crystal	system	method	remark	mean bond length ⟨r⟩ of the stretching bonds [Å]	Cartesian interatomic force constant along the bond [eV/Å²]
α-cristobalite SiO2(101) slab bearing 4.9 single silanols (≡Si-OH) per square nanometer of surface	band of the symmetric C-H stretch of CH3 bonded to N (6 modes per cell) at the reacting site after the step Ge-O-H* + Hf(NMe2)4 → Ge-O-Hf(NMe2)3* + HNMe2 (earlier: GeCl4 binds at O-H and loses Cl as HCl, then H2O replaces the grafted group's Cl with OH, releasing HCl (three times)), lateral cell size 1.6 nm²	r2SCAN+rVV10	the product may have lower forms	1.101	27.4